First-principles data

crystal, space group, system, lab value, theory, remark, result
H4AlInCl10, P1, -, -, DFT-LDA, doubtful: it includes the strain energy of another functional's geometry, ΔH_mix relative to H2AlCl5 (P1) and H2InCl5 (P1) -1.073 meV per atom
SrAuBi2, -, "(100) film, roughly 7 angstroms thick, using the ordered phase's crystallographic axes, outermost strontium atoms replaced by europium", -, DFT (PBEsol), -, magnetization M 1.15 Bohr magnetons per atom
Hf6RhSn2, No. 189, "neutral Sn on the Hf site (SnHf) (13-fold site), 27-atom supercell, referenced to the pure elements", -, AM05, doubtful: it includes the strain energy of another functional's geometry, defect formation enthalpy ΔHf 0.97 eV
Mn2Ga2Sn, P-3m1, "(0001) surface, 14.9 Å film", -, vdW-DF-C09, -, density of states N(E) averaged over approximately EF ± 0.2 eV 0.680 states/eV per atom; spin polarization around the Fermi energy -32.79 %; largest single-site spin moment (m_max) 2.757 μB
Ca2Cu3Zn, No. 69, "neutral vacancy on the Zn sublattice (VZn), 36-atom supercell, referenced to the pure elements", -, PET-OMAD-S (machine-learned potential), -, defect formation enthalpy ΔHf 0.86 eV
Y3Ru2Ni(110) slab, No. 123, film thickness 9.5 Å, -, r2SCAN meta-GGA, -, density of states N(E) averaged over approximately EF ± 0.2 eV 0.826 states/eV per atom
ZrMoSe4, No. 8, -, -, r2SCAN+D3(BJ), -, average interlayer distance d 6.422 Å
ordered HfS1.6Se0.4, No. 156, -, -, r2SCAN+D3(BJ), -, lattice parameter a 3.654 Å; lattice parameter c 29.72 Å
Zn5S3Te2, Cm, "neutral Te vacancy (site 2 of 2), 30-atom cell, from the pure elements", -, r2SCAN meta-GGA, -, defect formation enthalpy ΔHf 2.54 eV
ordered Ni2Ge0.75Si0.25, No. 44, "neutral vacancy on the Ni sublattice (VNi) (site 1 of 5), 36-atom supercell, referenced to the pure elements", -, optB86b-vdW, doubtful: it includes the strain energy of another functional's geometry, defect formation enthalpy ΔHf -0.14 eV
Ba2AuCu, No. 26, "neutral vacancy on the Cu sublattice (VCu), supercell size: 32 atoms", -, DFT-LDA, -, density of states N(E) averaged over approximately EF ± 0.4 eV 0.649 states/eV per atom
Sr2PbB3P3O15, C2, -, -, HSE06 hybrid DFT, -, formation energy per atom -2.65 eV per atom
calcium gallate (CaGa2O4), No. 227, "neutral vacancy on the Ca sublattice (VCa), supercell size: 28 atoms", -, r2SCAN+D3(BJ), -, net spin magnetization integrated over the cell 2 μB; largest single-site spin moment (m_max) 0.476 μB
BaSrNi2O6, P-6m2, -, -, DFT (PBEsol), -, electron effective mass m* 1.30 m0
Sr7TaO8, No. 139, two widely spaced dopants, -, r2SCAN meta-GGA, doubtful, net spin magnetization integrated over the cell 0.294 μB; largest single-site spin moment (m_max) 0.107 μB
HgGa2Se2, -, "(010) film, approximately 9 Å in thickness, {11-20}-oriented in the parent hexagonal frame, sulfur in place of the outermost selenium", -, sX-LDA, -, IP 5.18 eV
ordered Mg0.25Hg0.25Zn0.5Te(11-20) slab, No. 156, film thickness 8.8 Å, -, r2SCAN meta-GGA, -, calculated electronic band gap 1.99 eV
Ca2SnBiO6, No. 146, "neutral Sn on the Ca site (SnCa) (site 1 of 2), 30-atom supercell, referenced to the pure elements", -, DFT (PBEsol), -, defect formation enthalpy ΔHf 1.42 eV
Ca6AgGa5, Cmmm, -, -, HSEsol, -, density of states N(E) averaged over approximately EF ± 0.4 eV 0.408 states/eV per atom
triclinic copper tungstate(110) slab, -, film thickness 3.4 Å, bulk CuWO4 (P-1): band gap 2.3 eV, DFT-LDA, not the ground state, calculated electronic band gap 0.00 eV
YCrPt6, No. 123, "Pd substitutional on Pt (PdPt) (next to 8 Pt and 4 Y), substituted fraction x = 1/24", -, r2SCAN meta-GGA, -, substitutional energy 0.09 eV
Co2Hf3Si4, No. 12, "neutral vacancy on the Co sublattice (VCo), supercell size: 27 atoms", -, DFT (PBEsol), -, density of states N(E) averaged over approximately EF ± 0.4 eV 0.537 states/eV per atom
InGaP2, P1, "Si substituting for Ga (site 2 of 2), 1 in 8", -, r2SCAN+D3(BJ)-ATM, -, substitutional energy 1.65 eV
K2CaCdSb2, No. 115, "Zn substitutional on Cd (ZnCd), substituted fraction x = 1/4", -, r2SCAN+D4, -, substitutional energy 0.45 eV
indium tantalate (InTaO4), No. 65, "(100) slab, film thickness 6.8 Å", -, r2SCAN+D3(BJ)-ATM, -, electron affinity χ 5.74 eV
Hf2CSb(11-20) slab, No. 166, film thickness 5.1 Å, -, SOGGA, -, density of states N(E) averaged over approximately EF ± 0.2 eV 0.747 states/eV per atom
BaPdSn3(100) slab, No. 107, film thickness 9.8 Å, -, HSE06 hybrid DFT, doubtful, density of states N(E) averaged over approximately EF ± 0.2 eV 0.344 states/eV per atom
orthorhombic MnAl6, -, "W substitutional on Mn (WMn), substituted fraction x = 1/4", -, HSE06 hybrid DFT, -, substitutional energy -0.89 eV
W9NiSi6, C2, "neutral Si-on-W antisite (15-fold site), 32-atom cell", -, optPBE-vdW, -, density of states N(E) averaged over approximately EF ± 0.4 eV 0.503 states/eV per atom
Ge4Si11C, No. 6, "neutral vacancy on the Si sublattice (VSi) (site 3 of 11), supercell size: 32 atoms", -, DFT (PBEsol), -, density of states N(E) averaged over approximately EF ± 0.4 eV 0.109 states/eV per atom
ordered In0.5Al0.5S, No. 140, -, -, PET-MAD-S 1.6 (machine-learned potential), -, formation energy per atom -1.00 eV per atom
Ga5N3P2, R3m, "Zn substituting for Ga (site 3 of 5), 1 in 15", -, HSE06 hybrid DFT, -, density of states N(E) averaged over approximately EF ± 0.4 eV 0.062 states/eV per atom